Calculated properties

According to HSE, wurtzite-type Al0.75Sc0.25N with boron substituted on 8.33% of the cation sites (stress-free, one quasi-random Al32Sc12B4N48 cell) (remark: not checked against measurements) has a cell length a of 3.208 angstrom and a c lattice parameter of 4.955 angstrom.

According to optB88-vdW//rev-vdW-DF2, Al(CH3)2F* on Mo(321) (remark: the same calculation in rev-vdW-DF2 missed its lab check on binding energies) has a Gibbs free energy change on adsorption (harmonic) at 200 °C and 10 Pa of -0.90 eV, a Gibbs free energy change on adsorption (harmonic) at 300 °C and 10 Pa of -0.60 eV and a Gibbs free energy change on adsorption (harmonic) at 400 °C and 10 Pa of -0.31 eV.

At the one-shot HSE06 on r²SCAN+rVV10 orbitals and geometries level, a free-standing (-111) film of 5 cation layers cut from monoclinic (P21/c) ZrO2 (with 1 × (3 O replaced by 2 N) on each face per 44 Å² cell) (remark: this method missed its lab check; the k-mesh can miss a band edge) shows an ionisation potential from the bulk valence band maximum averaged over the two faces of 7.00 eV.

According to r²SCAN+rVV10, the etch step (*O)2SiF2 + NH3(g) → (*O)SiF2(NH2) + *OH (NH3 breaking the Si-O back bond) on geminal-silanol-terminated α-quartz SiO2(0001) (9.7 OH nm⁻²) (1.44 nm² cell) (remark: this method missed its lab check on barriers; a higher saddle may lie on the way) has an activation barrier relative to the adsorbed reactants of 1.67 eV, a barrier height relative to the separated reactants of 0.86 eV and a reverse barrier height of 0.37 eV.

According to HSE, CaNiIn4 [Cmcm] (r2SCAN structure, axes a < c < b) has an areal ballistic conductance for transport normal to the (111) plane of 0.527 ×10¹⁵ S/m².

At the r²SCAN-D4//ωB97X-D3(BJ) level, the gas-phase electron-impact dissociative ionization RuBr2 + e⁻ → Br⁺ + RuBr + 2e⁻ (remark: not checked against measurements; includes a large, rough spin-orbit shift) shows a thermochemical threshold at 0 K of 15.43 eV.

According to rev-vdW-DF2//r²SCAN+rVV10, the reaction H* + H* → H2(g) (recombinative desorption) at the two atoms of the upper terrace's last dimer (Si-H and Si-H) on H-terminated Si(001)-(2×1) with rebonded SB steps (4.73 nm² cell) (remark: not checked against measurements; a bare dimer is flat rather than buckled in some state) has an overall reaction energy, products separated of 1.89 eV, a reaction energy with products still adsorbed of 1.83 eV and a desorption energy E_des (gaseous product) of 0.06 eV.

At the r²SCAN-D4//ωB97X-D3(BJ) level, the gas-phase dissociative electron attachment e⁻ + MgCp(NCO) → MgCp + NCO⁻ (remark: not checked against measurements) shows a thermochemical threshold at 0 K of 1.35 eV.